rock salt ZnO (Fm-3m) by LDA => energy relative to the P42/mnm structure 76.57 meV/atom